C5H6FN3O3 [P21/m] / r2SCAN+rVV10 / calculated Eg 3.52 eV
tetragonal FePd9Au2 [P4/mmm, no. 123] / DFT (r2SCAN) / cell volume per atom 15.2 Å³ per atom
rhombohedral K3LiPa3Se8 [R-3m, no. 166] / r2SCAN+rVV10 / VBM offset between the two spin channels 1.36 eV / CBM offset between the two spin channels 0.34 eV
hexagonal CoAl6Ge2 [P-62m, no. 189] / DFT (r2SCAN) / imaginary part of the interband dielectric function at 0.5 eV 19 / imaginary part of the interband dielectric function at 0.75 eV 42 / imaginary part of the interband dielectric function at 1 eV 40 / imaginary part of the interband dielectric function at 1.25 eV 22 / imaginary part of the interband dielectric function at 1.5 eV 27 / imaginary part of the interband dielectric function at 2 eV 40
tetragonal HfNi2Cu [I4/mmm, no. 139] / DFT (r2SCAN) / width of the hyperbolic region 0.00 eV / interband ε2 averaged over 800–2500 nm 19
tetragonal CeGdOs2P2O2 [P4mm, no. 99] / DFT (r2SCAN) / magnetisation μ0M 0.57 T / DOS spin polarization at EF -66 %
orthorhombic LaAgSi2 [Cmcm, no. 63] / DFT (r2SCAN) / spectral position of the reflectivity minimum 530 nm / reflectivity at the dip 47 %
monoclinic La3NiC4 [C2/m, no. 12] / DFT (r2SCAN) / plasma frequency ωp 3.25 eV / root-mean-square Fermi velocity 3.52 ×10⁵ m/s / bulk resistivity × electron mean free path 18.1 ×10⁻¹⁶ Ω m² / plasma frequency along the direction where it is lowest 2.72 eV / maximum plasma frequency 3.97 eV / ρ × λ (best axis) 13.0 ×10⁻¹⁶ Ω m²
Ca3Sn2S7 [Ima2] / r2SCAN+rVV10 / mean Bader charge on calcium atoms 1.56 e / mean Bader charge on tin atoms 1.59 e / mean Bader charge on sulfur atoms -1.12 e
Y8GeSe3S4 [R-3m] / DFT (r2SCAN) / Fermi-level DOS projected onto Y 4d orbitals (per eV per Y atom) 0.64 / Fermi-level DOS projected onto Ge 4s orbitals (per eV per Ge atom) 0.004 / Fermi-level DOS projected onto Ge 4p orbitals (per eV per Ge atom) 0.13 / Fermi-level DOS projected onto Se 4p orbitals (per eV per Se atom) 0.081 / Fermi-level DOS projected onto S 3p orbitals (per eV per S atom) 0.057
La8ZnIn2 [C2/m] / DFT (r2SCAN) / E_f -0.32 eV atom⁻¹
trigonal KTlCdBr6 [P312, no. 149] / r2SCAN+rVV10 / me* in the ab plane 0.73 mₑ / me*[001] 0.64 mₑ
Rb2MgMnH6 [P-3m1] / DFT (r2SCAN) / cell volume per atom 15.5 Å³ per atom
monoclinic C16H14BaO8 [C2/c, no. 15] / r2SCAN+rVV10 / second-order elastic constant C11 28.7 GPa / second-order elastic constant C12 6.9 GPa / second-order elastic constant C13 14.9 GPa / second-order elastic constant C22 26.5 GPa / second-order elastic constant C23 9.3 GPa / second-order elastic constant C33 23.7 GPa
Zr3RuRh2Ga3 [P-62m] / DFT (r2SCAN) / plasma frequency ωp 2.62 eV / root-mean-square Fermi velocity 2.77 ×10⁵ m/s / bulk resistivity × electron mean free path 22.7 ×10⁻¹⁶ Ω m² / plasma frequency along the direction where it is lowest 2.34 eV / maximum plasma frequency 2.75 eV / ρ × λ (best axis) 21.0 ×10⁻¹⁶ Ω m²
rhombohedral Sr2NiGa [R3m, no. 160] / r2SCAN+rVV10 / mean Bader charge on strontium atoms 0.91 e / mean Bader charge on nickel atoms -1.06 e / mean Bader charge on gallium atoms -0.76 e